Calculated properties

Mn2S6Ti (#12), ultrathin sheet, 1-layer-thick film
functional: rVV10
calculated band gap: 0.00 eV

(100)-oriented BaBi2Mg surface (#129), thickness t = 4.7 Å
functional: DFT-HSE06
calculated band gap: 0.68 eV